## Mg2RuGa (space group #44)
HSE06 results
remark: doubtful: it includes the strain energy of another functional's geometry
E_form: -0.27 eV/atom

## Sr2Lu2Cu2Se3S3 (space group Cm)
r2SCAN+SOC results
E_form: -1.85 eV/atom

## GaB2NAs2 (space group #156)
PET-MAD-S 1.6 (machine-learned potential) results
E_form: -0.26 eV/atom

## CdHg4S4Se (space group #160)
optB88-vdW results
E_form: -0.26 eV/atom